splitting of surface-bound HI into hydrogen and iodine adatoms on the (111) face of rhodium precovered with 7.0 chlorine atoms per square nanometer, 1.01 nm² surface supercell
functional: optB88-vdW//rev-vdW-DF2
remark: not checked against measurements; an adsorbed state may be short-lived
reaction energy relative to isolated adsorbed species, without coadsorbate interactions: -0.85 eV

CH<sub>2</sub>CCHC* → CH<sub>2</sub>C* + CHC* on Ir(111) precovered with 3.9 N atoms/nm², 1.03 nm² surface supercell
functional: rev-vdW-DF2
remark: not checked against measurements
reaction energy relative to isolated adsorbed species, without coadsorbate interactions: 0.45 eV